DFT results

Q: What does DFT-HSE06 give for Li on Ga's site next to N on O's site in beta-Ga2O3 in C2/m (charge +1, spin 1, on the Ga site with 4 O at a mean 1.84 Å and the O site with 3 Ga at a mean 1.91 Å, about C1 symmetry)?
A: The net spin on all the Ga atoms is 0.07 electrons, the net spin on all the Li atoms is 0.01 electrons, the net spin on all the N atoms is 1.40 electrons and the net spin on all the O atoms is 0.52 electrons.